Within DFT-r2SCAN, Ag2Sn2SiGeSe8 (C2) is found to have an average DOS within approximately ±0.4 eV of the Fermi level of 0.362 states/eV per atom and a highest phonon frequency at q = 0 for the cell used in the calculation of 415.9 cm⁻¹. As measured, VRh3 (Pm-3m) has a = 3.795 Å (L1_2). L12 VRh3 was studied in DFT-r2SCAN, where its lattice parameter a equals 3.779 Å. Within r2SCAN+SOC, a neutral Sn vacancy (site 2 of 6) in Sn6Ge3Si (Cm) (30-atom cell, from the pure elements) (remark: doubtful: it includes the strain energy of another functional's geometry) is found to have a defect formation enthalpy ΔHf of 1.50 eV. The (10-10) surface of MgAu2AgAl2 (No. 164) (7.8 Å thin film) was studied in N12 (remark: doubtful: it includes the strain energy of another functional's geometry), where its γ_surf equals 1.20 J m⁻². BaIn2O4 (No. 11) was studied in DFT (LDA) (remark: doubtful: it includes the strain energy of another functional's geometry), where its ΔEf equals -2.21 eV atom⁻¹. Within DFT-HSE06, a neutral Se vacancy in LaPSe (Pnma) (24-atom cell, from the pure elements) (remark: doubtful: it includes the strain energy of another functional's geometry) is found to have a defect formation enthalpy ΔHf of 2.93 eV. Within DFT-r2SCAN, Al on a lattice site in body-centered cubic W (site fraction 1/32) is found to have an average DOS within approximately ±0.4 eV of the Fermi level of 0.383 states/eV per atom. FeCo6Ni2 (No. 71) was studied in DFT-r2SCAN, where its average DOS within approximately ±0.2 eV of the Fermi level equals 0.898 states/eV per atom, its degree of spin polarisation around EF equals -69.60 % and its largest atomic spin magnetic moment equals 2.948 μB. Within mBEEF, a (101) thin film of Y3Rh2Sn (~10 Å thick, indexed on the ordered crystal's axes, outermost Rh replaced by Co) is found to have a calculated band gap of 0.00 eV. Neutral Sc on the Sb site (site 1 of 3) in Sc4Sb3Se (No. 25) (32-atom cell, chemical potentials of the pure elements) was studied in DFT-HSE06 (remark: doubtful: it includes the strain energy of another functional's geometry), where its defect formation enthalpy ΔHf equals 4.54 eV. Within PET-OMat-S (machine-learned potential), a neutral Pb-on-Br antisite (site 2 of 3) in Pb2SnBr6 (R-3m) (36-atom cell, from the pure elements) (remark: doubtful: it includes the strain energy of another functional's geometry) is found to have a defect formation enthalpy ΔHf of 3.83 eV. Within HSE06+BSE, CaGa2P2O7 (No. 155) is found to have an Eb^exc of the direct-exciton ground state of 0.823 eV, an E_opt (first bright exciton) of 4.150 eV and an index of refraction at 589 nm (excitons included) of 1.858.